First-principles data

the reaction NH3* → NH2* + H* on Mo(110) precovered with 8.9 Cl per nm², 1.12 nm² cell; r2SCAN+rVV10//rev-vdW-DF2 (remark: the same calculation in rev-vdW-DF2 missed its lab check on clean surfaces' barriers; the layer rearranges into a higher form than its reference, and a lower one may exist; the barrier may be too high, as the path starts above the reactants' lowest state); activation barrier from the adsorbed reactant: 1.14 eV; reverse activation barrier from the separately adsorbed products: 1.15 eV
Al/Ir-terminated IrAl(110): AlH3(N(CH3)3)* -> AlH2(N(CH3)3)* + H*; r2SCAN+rVV10//rev-vdW-DF2 (remark: the same calculation in rev-vdW-DF2 missed its lab check; it probably has a faster way to split); activation barrier from the adsorbed reactant: 0.18 eV; energy of the transition state relative to the gas-phase reactant: -4.06 eV
the reaction Al(CH3)3* → Al(CH3)2* + CH3* on Al-terminated θ-CuAl2(001) precovered with 5.5 Cl per nm², 1.46 nm² cell; rev-vdW-DF2 (remark: this method missed its lab check on clean surfaces' barriers; the surface itself rearranges; the layer rearranges into a higher form than its reference, and a lower one may exist); activation barrier from the adsorbed reactant: 0.54 eV; energy of the transition state relative to the gas-phase reactant: -0.33 eV
the reaction SiICH2CHCH2* → SiCH2CHCH2* + I* on Co/Si-terminated CoSi(100); RPBE//rev-vdW-DF2; activation barrier from the adsorbed reactant: 0.42 eV
Cl atom transfer from adsorbed Ta(CH3)Cl to the Al-terminated Al3Ta(110) surface, leaving Ta(CH3)*; r2SCAN+rVV10//rev-vdW-DF2 (remark: the same calculation in rev-vdW-DF2 missed its lab check); activation barrier from the adsorbed reactant: 0.89 eV
SiH3OCH(CH3)2* dissociation to CH3CH(CH3)O* + SiH3* on Si-terminated TiSi2 (C54) (111); r2SCAN+rVV10//rev-vdW-DF2 (remark: the same calculation in rev-vdW-DF2 missed its lab check; a lower path, on which other bonds change too, may exist; the barrier may be too low, as DFT didn't follow the whole path; DFT didn't follow the whole path); activation barrier from the adsorbed reactant: 0.75 eV; energy of the transition state relative to the gas-phase reactant: 0.00 eV
Ru(CH2CHCHCH2)(ads) → Ru(CH2CHCHCH)(ads) + H(ads) on the Ru(10-15) surface; RPBE//rev-vdW-DF2; activation barrier from the adsorbed reactant: 0.63 eV
CH3CH2CH2C* dissociation to CH3CH2CHC* + H* on the TiN(100) surface exposing both N and Ti; rev-vdW-DF2 (remark: this method missed its lab check); activation barrier from the adsorbed reactant: 0.94 eV